Nb3O8Pd in Cm by PBEsol => average volume per atom 15 Å^3/atom